When CoCrB2 (space group Pmn2_1) is calculated with RPBE (remark: doubtful: it includes the strain energy of another functional's geometry), the formation energy is -0.34 eV per atom.
When Mg2Zn2S3Se (space group P3m1) is calculated with revPBE+SOC, the mean electron effective mass is 0.21 electron masses.